When Au2InSn (P-6m2) is calculated with PBEsol, the ρ is 11.81 g/cm3, the lattice constant a is 4.273 Å and the mean In-site bond distance (CN = 6) is 2.831 Å.
We ran HSE06 on 2H-LiNbS2 (P63/mmc) (ε_[0001] = -1.5%, uniaxial) and found that its calculated E_g is 1.14 eV.
We ran PBE on GeSiC2 (P-4m2) (+2% (100) biaxial strain, out-of-plane dimension fixed) and found that its calculated minimum vertical band gap is 1.795 eV.
We ran PBEsol on In3GaAs4 (P-4m2) and found that its ρ is 5.523 g/cm3, its average distance from each atom to its closest neighbor is 2.577 Å, its lattice constant a is 4.230 Å, its unit-cell parameter c is 11.99 Å and its mean As-site bond distance (CN = 4) is 2.594 Å.
We ran PBEsol on TiCu2Al (Fm-3m) (remark: without LO-TO splitting) and found that its maximum zone-center phonon frequency (no LO-TO splitting) is 294 1/cm.
When YPb3S4 (Pm-3m) is calculated with PBEsol, the cell volume per atom is 24.6 Å³ per atom.
We ran BLYP on MAX-phase Ti2AlN (-2% (0001) biaxial strain) and found that its calculated E_g is 0.00 eV. In experiments on unstrained Ti2AlN (MAX phase, P63/mmc), the band gap is 0 eV (a metal, no gap).
When Al2NP (Pmc21) is calculated with PBEsol, the electron effective mass is 0.24 m₀.